Simulation summary

r2SCAN meta-GGA gives Ru on Ga's site in CuAu-I ordered InGaAs2 [P-4m2] (net spin 0 μB at charge +1 and 1 μB at charge 0) (remark: one charge would lose its carrier to a band) a ΔQ (+1/0) of 2.88 amu^½ Å and a maximum displacement of any atom between the q = +1 and q = 0 geometries of 0.12 Å.
HSE06 hybrid DFT predicts that P on Al's site in wurtzite AlN [P63mc] (net spin 0 μB at charge +2 and 1 μB at charge +1) (remark: one charge is never the lowest (negative U)) has a ΔQ (+2/+1) of 1.93 amu^½ Å and a maximum displacement of any atom between the q = +2 and q = +1 geometries of 0.24 Å.